Computed values

Crystal	Case	Functional	Remark	Result
W-terminated WC-type WC(0001) / bcc W(110) junction	listed from the bottom up, matched at 14:15 surface cells, strained by up to 1.4%, close-packed rows parallel	r2SCAN	an idealized interface	interlayer spacing (between the lower WC and the upper W) 2.34 Å; shortest distance from C atoms in the lower WC to atoms of the upper W slab 3.75 Å; shortest W-W distance (between the lower WC and the upper W) 2.69 Å
4H-SiC(0001) that is otherwise covered with H	reaction H(g) + NH2* → NH* + H2(g) (abstraction by a radical) at a surface Si atom, a neighbouring Si bears H, 0.98 nm² cell	RPBE//r²SCAN+rVV10	not checked against measurements	overall reaction energy, from separated reactants to separated products 0.20 eV
TiCpCl3 adsorbed on Si-terminated C49-TiSi2(021) (axes a < c < b)	-	optB88-vdW//rev-vdW-DF2	the same calculation in rev-vdW-DF2 missed its lab check	surface binding energy of the adsorbate, Eb (negative if bound) -0.54 eV; formation energy taking Ti(s), CH4(g), HCl(g) and H2(g) as the reference states 0.36 eV
gaseous Pb(OH)4	name: tetrahydroxolead	binary-encounter-Bethe (BEB) theory on Hartree-Fock orbitals with an ωB97M-V threshold	not checked against measurements; too low, as an outer core shell is left out	⟨σ_ion v⟩ for Maxwellian electrons at kT_e = 2 eV 7.3e-17 m³/s; ⟨σ_ion v⟩ for Maxwellian electrons at kT_e = 3 eV 8.8e-16 m³/s; ⟨σ_ion v⟩ for Maxwellian electrons at kT_e = 5 eV 7.9e-15 m³/s; ⟨σ_ion v⟩ for Maxwellian electrons at kT_e = 10 eV 5.2e-14 m³/s